Calculations on LaAg2In2 (I4/mmm) with DFT-LDA yield an average DOS within approximately ±0.4 eV of the Fermi level of 0.633 states/eV per atom.
Calculations on Ti4WRu3 (P4/mmm) with HISS+SOC yield an average DOS within approximately ±0.4 eV of the Fermi level of 0.357 states/eV per atom.
With TPSS, we obtain for BaSrHgSn (P4/mmm) (1 + 1 superlattice) an average DOS within approximately ±0.4 eV of the Fermi level of 0.573 states/eV per atom.
Calculations on CsCl-type ScPd with r²SCAN yield an average DOS within approximately ±0.4 eV of the Fermi level of 0.610 states/eV per atom.
With DFT-LDA, we obtain for ZrNbVMn (P4/mmm) (1 + 1 superlattice) an average DOS within approximately ±0.4 eV of the Fermi level of 1.055 states/eV per atom.
With HSE, we obtain for A15 Mo3Pt an average DOS within approximately ±0.4 eV of the Fermi level of 0.742 states/eV per atom.
Calculations on Ba4GeP (P4/mmm) with WC yield an average DOS within approximately ±0.4 eV of the Fermi level of 0.640 states/eV per atom.
With r2SCAN+rVV10, we obtain for HfNbS2Te2 (P3m1) an average DOS within approximately ±0.4 eV of the Fermi level of 0.465 states/eV per atom, a polycrystalline shear modulus in the Voigt-Reuss-Hill approximation of 23.46 GPa, a Young's modulus (Voigt–Reuss–Hill average) of 57.18 GPa, a second-order elastic constant C11 of 108.5 GPa, a second-order elastic constant C12 of 22.33 GPa and a second-order elastic constant C13 of 10.12 GPa.
With BEEF-vdW, we obtain for CoAlGe (Pnma) an average DOS within approximately ±0.4 eV of the Fermi level of 0.571 states/eV per atom.
With GGA-PBEsol, we obtain for BaHgGe (P63/mmc) an average DOS within approximately ±0.4 eV of the Fermi level of 0.352 states/eV per atom.
With r²SCAN, we obtain for Sc2Co3Ir3B4 (P6/mmm) (2 + 2 superlattice) an average DOS within approximately ±0.4 eV of the Fermi level of 0.449 states/eV per atom.
Calculations on Mg4RhNiAuAg (R3m) (1 + 1 superlattice) with GGA-PBEsol yield an average DOS within approximately ±0.4 eV of the Fermi level of 0.442 states/eV per atom.
With r²SCAN, we obtain for VPd2 (Immm) an average DOS within approximately ±0.4 eV of the Fermi level of 0.798 states/eV per atom, a polycrystalline shear modulus in the Voigt-Reuss-Hill approximation of 81.42 GPa, a Young's modulus (Voigt–Reuss–Hill average) of 216.7 GPa, a Poisson's ratio (Voigt–Reuss–Hill average) of 0.331, a polycrystalline longitudinal sound velocity of 5.575 km s⁻¹ and a polycrystalline transverse sound velocity of 2.805 km s⁻¹.
With HSE, we obtain for Zn2CrWN4 (P3m1) (1 + 1 superlattice) an average DOS within approximately ±0.4 eV of the Fermi level of 0.048 states/eV per atom.
With GGA-PBEsol, we obtain for V6AlGa (P-4m2) (2 + 2 superlattice) an average DOS within approximately ±0.4 eV of the Fermi level of 1.453 states/eV per atom, a DOS spin polarization near EF of -2.91 % and a max. atomic spin moment ms of 0.146 μB.
With BEEF-vdW, we obtain for La2ZrTiSiGe (P222) (2 + 2 superlattice) an average DOS within approximately ±0.4 eV of the Fermi level of 1.271 states/eV per atom.